Calculated properties

At the r2SCAN level, Rb2CdCl2Br2 (100) (I4/mmm) (film thickness 10.4 Å) shows a CBM depth below vacuum of 2.9 eV.
At the HSE12 level, a neutral Se-on-Te antisite in a sheet of CuBiSeTe (32-atom cell) shows a CBM depth below vacuum of 4.5 eV.